compound, symmetry, theory, energy of formation [eV per atom]
ZnGaS2Cl, "P-3m1, trigonal", r²SCAN+rVV10, -0.9
PaS2I, "Cmcm, orthorhombic", r²SCAN+rVV10, -1.5